First-principles data

Ag₂HgSiTe₃Se (Cm)
functional: r²SCAN + spin-orbit coupling
spin-orbit-induced spin splitting in the valence band: 7 meV
k-linear spin-splitting coefficient of the valence band: 0.43 eV Å
energy separation of the spin-split conduction bands: 18 meV
spin-splitting parameter α of the conduction band: 1.0 eV Å

Sc₂TaIr₅B₂ (P4/mbm)
functional: r2SCAN meta-GGA
Sc 3d orbital occupancy per atom: 1.8
occupied Sc 3d band center relative to the Fermi level: -3.31 eV
Ta 5d orbital occupancy per atom: 3.8
occupied Ta 5d band center relative to the Fermi level: -3.99 eV
Ir 5d orbital occupancy per atom: 7.9
occupied Ir 5d band center relative to the Fermi level: -3.90 eV

Ba₃Pd₄As₄ (C2/m)
functional: r2SCAN meta-GGA
second-order elastic constant C44: 25.1 GPa
second-order elastic constant C55: 35.4 GPa
second-order elastic constant C66: 26.3 GPa
second-order elastic constant C15: -1.2 GPa
second-order elastic constant C25: 2.8 GPa
second-order elastic constant C35: 8.1 GPa

LiCd2AlTe4 (I-4)
functional: r²SCAN+rVV10
Al–Te nearest-neighbor distance: 2.62 Å
Li–Te nearest-neighbor distance: 2.70 Å
Cd–Te nearest-neighbor distance: 2.82 Å

RhPd₅Al₆ (Cmmm)
functional: r2SCAN meta-GGA
lightness (L*): 75
colour parameter a*: 18
b* (CIELAB color): 34
chroma C*: 38

TiNi₆Zn (P4/mmm)
functional: r2SCAN meta-GGA
mean Bader effective charge QB of Ti: 1.44 e
mean Bader effective charge QB of Ni: -0.30 e
mean Bader effective charge QB of Zn: 0.33 e

La₃Ir₂Ga₃ (C2/m)
functional: r2SCAN meta-GGA
N(EF): 0.41 per eV per atom

MnRh5Zn2 (I4/mmm)
functional: r2SCAN meta-GGA
main component Vzz of the EFG tensor at Mn: 0.50 ×10²¹ V/m²
Mn quadrupolar asymmetry parameter ηQ: 0.42
Mn NQCC (absolute value): 4.03 MHz
highest Mn NQR frequency: 1.17 MHz
main component Vzz of the EFG tensor at Zn: -1.41 ×10²¹ V/m²
Zn quadrupolar asymmetry parameter ηQ: 0.05